{"compound": "ZnSiAsP", "space_group": "I212121", "system": "electrons", "method": "HSE06+SOC", "maximum PF/τ at room temperature [×10¹⁰ W/(m K² s)]": 7.0, "maximum PF/τ at 600 K [×10¹⁰ W/(m K² s)]": 21, "maximum PF/τ at 900 K [×10¹⁰ W/(m K² s)]": 46}